DFT results

Q: What does SG4 give for Na2TlPS4 (I-42m)?
A: The ΔHf is -0.66 eV atom⁻¹.

Task: estimate the r2SCAN meta-GGA result for MgZn3S4 (P-43m) (-1.5% biaxial strain in the (001) plane).
Answer: energy difference ΔE with respect to the unstrained lattice 2.640 meV per atom and average in-plane normal stress (+ tensile, − compressive) -1.326 GPa

Task: estimate the DFT (PBEsol) result for CdY2ScN (P4/mmm) (lattice parameters set to MgY2ScN values).
Answer: electronic DOS in a window of about ±0.2 eV centered on the Fermi energy 0.746 states/eV per atom, unscreened plasma energy averaged over polarisation directions 2.339 eV, unscreened plasma energy in the basal plane 2.271 eV, ħω_p,c 2.470 eV, ρ0λ averaged over transport directions 20.53 10⁻¹⁶ Ω m² and ab-plane ρ × λ 22.06 10⁻¹⁶ Ω m²

Task: estimate the HSE06 hybrid DFT result for MgCdSnSeS2 (Cm).
Answer: crystal density 5.052 g/cm3, ⟨dNN⟩ 2.709 Å, lattice parameter along the a axis 20.65 Å, length of lattice vector b 3.934 Å, c lattice constant 6.832 Å and ∠(a, c) of the conventional cell 109.3 °

Task: estimate the PET-OMat-S (machine-learned potential) result for Ti2TaVC2 (Cm).
Answer: cell volume per atom 12.9 Å³/atom

Q: What does MS-PBEl give for Nb3Cu2 (I4/mmm) (at 4 GPa)?
A: The electronic DOS in a window of about ±0.2 eV centered on the Fermi energy is 0.602 states/eV per atom.

Q: What does EV93 give for Rb2VF4 (I4/mmm) (+1% biaxial strain parallel to (001))?
A: The max. atomic spin moment ms is 2.695 μB.

Task: estimate the HSE06 hybrid DFT result for HfZr2Pd (P4/mmm) (remark: doubtful).
Answer: mean Fermi velocity ⟨vF⟩ 3.596 10⁵ m/s